DFT results

We ran HSE06 on a sheet of VPtS₂Se₂ and found that its largest spin moment on one atom is 1.266 μB.
When LiInMn₄O₁₀ (space group Pm) is calculated with PBE+U, the largest spin moment on one atom is 3.820 μB.
We ran PBE+U on Zn₂FeBiO₆ (space group Cmc2₁) and found that its largest spin moment on one atom is 4.180 μB.
When PtAgCuNi (space group Pmmm) is calculated with PBE (remark: doubtful), the largest spin moment on one atom is 0.253 μB.
We ran r2SCAN on KLi4VO5 (space group P-1) and found that its largest spin moment on one atom is 0.000 μB.
When ScBi2FeO6 (space group R3) (+2% biaxial strain in the (0001) plane, other dimensions held) is calculated with r2SCAN (remark: not the ground state), the largest spin moment on one atom is 3.864 μB.
We ran TPSS on Ti₃VO₈ (space group Cmmm) (+1.2% biaxial strain in the (001) plane) and found that its largest spin moment on one atom is 0.865 μB.
We ran SCAN on NiHfO3 (space group R-3) (spins ferromagnetic) and found that its largest spin moment on one atom is 1.696 μB.